Computed values

r2SCAN predicts that Au diffusion via vacancies in MoP (space group #187) (on Mo's site, paired with a vacancy of Mo) (remark: a structure wasn't relaxed in its final electronic state) has a net atomic charge of Au from Bader analysis, lowest-energy state of -0.14 e, a magnetic moment of Au in the lowest-energy state of 0 μ_B, a ground-state relaxation volume of 5.2 Å³, a d_min(Au-P) in the lowest-energy configuration of 2.34 Å and a d_min(Au-Mo) in the lowest-energy configuration of 2.89 Å.